Simulation summary

At the PBEsol level, Ge-site Sb in Bi₂GeO₅ (Cmc2₁) (1-in-4 replacement) shows a calculated widest gap near the Fermi level of 1.261 eV and a calculated gap between filled and empty levels of 0.195 eV. In experiments on Bi2GeO5 (orthorhombic, Cmc21), the optical gap is 3.35 eV (powder, nanostructure, from absorption edge near 370 nm, nanosheet microflowers, UV-vis diffuse reflectance).

According to LDA, a two-dimensional crystal of WMoSeTe₃ (Pm) (2-layer slab) has a calculated band gap of 0.9 eV.

According to PBEsol, a neutral N monovacancy (site 1 of 2) in beta-niobium subnitride (27-atom supercell) has a density of states within about 0.4 eV of the Fermi level of 0.522 states/eV per atom.

According to r2SCAN, a neutral Cu interstitial in In2Ge2O7 (Fd-3m) (44-atom cell) has a largest shift of a host atom of 0.323 Å.

According to PBE, ordered AlAs₀.₇₅P₀.₂₅ (P4̄3m) has a volume of 23 Å³/atom.

According to HSE06, the α-lead(IV) oxide (100) surface (5.1-Å-thick slab) has an ionization energy of 8.5 eV.

At the r2SCAN level, the molybdenum diphosphide (010) surface (Cmc2₁) (5.6-Å-thick slab) shows a mean distance to the nearest neighbour of 2.276 Å, a distance between the film's outermost nuclei of 4.509 Å and a shortest distance between two atoms of 2.183 Å.

According to PBEsol, Hf-site Sc in hafnium monocarbide (I4/mmm) (12.5% Sc doping, +0.5% biaxial strain in the (001) plane) has a density of states within about 0.4 eV of the Fermi level of 0.193 states/eV per atom.

According to LAK, Ni-site Cu in CoNi₂Si₆ (P3̄m1) (25% Cu doping) has a density of states within about 0.4 eV of the Fermi level of 0.208 states/eV per atom.

According to PBE, Si-site In (site 3 of 3) in Mo₂Si₃C₅ (R3m) (1-in-12 replacement) has a density of states within about 0.4 eV of the Fermi level of 0.345 states/eV per atom.

According to PBE+D3(BJ), a neutral Br monovacancy in FeOCl-type titanium nitride bromide (24-atom cell, chemical potentials of the pure elements) has a defect formation energy of 2.5 eV.

At the PBE+D3(BJ) level, Se-site P (site 4 of 8) in NbW₂MoSe₈ (P3m1) (1-in-24 replacement) shows a lattice constant a of 3.316 Å, a lattice constant c of 25.20 Å, a mean distance from the doped site to its 3 nearest neighbours of 2.420 Å and a change in volume per atom of -0.751 %.

According to PBEsol, the gold monoselenide (010) surface (C2/m) (5.6-Å-thick slab) has a work function of 4.8 eV.

According to LDA, Ta₂TeSe₂S (P3m1) (remark: doubtful: it includes the strain energy of another functional's geometry) has an energy of mixing from Ta2Se3S and Ta2Te3S in the P3m1 structure of 11.01 meV/atom.

According to LDA, the (001) surface of MgFe2O3 (I4/mmm) (6.4 Å film) has a density of states within about 0.2 eV of the Fermi level of 0.823 states/eV per atom, a spin polarisation near the Fermi level of -91.38 % and a largest spin moment on one atom of 3.685 μB.

According to PBE+D3(BJ), a sheet of TaNb2Se6 (C2/m) (2 layers) has a work function of 5.1 eV.

At the HSE06@PBE level, a two-dimensional crystal of PbBrI (P3m1) (2-layer slab) shows a calculated band gap of 3.2 eV.

At the LDA level, Au-site Al in CoAuCuIn (F4̄3m) (12.5% Al doping) (remark: doubtful) shows a net spin moment of the cell of 0.007 μB, a largest spin moment on one atom of 0.001 μB and a spin polarisation near the Fermi level of -11.63 %.

According to PBE+D3(BJ), a neutral Se antisite on the Mo site in NbMoSe₄ (Cm) (36-atom supercell) (remark: doubtful) has a density of states within about 0.4 eV of the Fermi level of 0.413 states/eV per atom.

At the PBE+D3(BJ) level, Mo-site Fe in ordered W₀.₅Mo₀.₅Se₂ (P6̄m2) (biaxial ε∥ = -1.6% on (0001), doping level 1/4) shows a net spin moment of the cell of 2 μB and a largest spin moment on one atom of 1.877 μB.

According to PBEsol, Ba₄Cl₅F₃ (Pm) has a mean electronic relative permittivity of 3.088 and a long-wavelength refractive index (mean over directions) of 1.757.

According to LDA, Cl substituting for Se (next to 3 Ge) in SnGeSe2 (Pmn21) (1 in 16) has a calculated gap between filled and empty levels of 0.000 eV.

At the rVV10 level, a neutral O vacancy (site 1 of 3) in CrO3 (Ama2) (32-atom cell, O-rich) shows a defect formation energy of 1.6 eV.

At the PBEsol level, Al-site Zn in MoAlB (C2/c) (1-in-10 replacement) shows a density of states within about 0.4 eV of the Fermi level of 0.223 states/eV per atom.

At the PBE level, the FeSi-type ruthenium monosilicide (001) surface (P2₁3) (7.1-Å-thick slab) shows a surface energy of 2.1 J/m2.

At the r2SCAN level, Se substituting for S in Pd4S (P-421c) (1 in 8) shows a density of states within about 0.4 eV of the Fermi level of 0.547 states/eV per atom.

At the PBE level, RbAlHf2S6 (P4/mmm) (remark: doubtful: the gap is so narrow that the bands may be inverted) shows a hole mass (harmonic mean over directions) of 0.856 m_e.

At the PBE level, the (100) surface of TiSi (Cmmm) (10.9 Å film) shows a work function of 3.8 eV.

According to PBEsol, the (100) face of neighborite (sodium magnesium trifluoride) (5.5-Å-thick slab) has a mean distance to the nearest neighbour of 1.989 Å, a distance between the film's outermost nuclei of 4.697 Å and a shortest distance between two atoms of 1.887 Å.

At the r2SCAN level, S-site P in rock-salt magnesium sulphide (1-in-27 replacement) shows a lattice constant a of 5.210 Å, a mean distance from the doped site to its 6 nearest neighbours of 2.621 Å and a change in volume per atom of 0.384 %.

At the LDA level, the 3R-silver aluminum oxide (112̄0) surface (5.8-Å-thick slab) shows an electron affinity of 4.2 eV.

According to r2SCAN, Sn-site Al in cubic niobium stannide (1-in-8 replacement) has a lattice constant a of 5.287 Å, a mean distance from the doped site to its 12 nearest neighbours of 2.885 Å and a change in volume per atom of -0.814 %.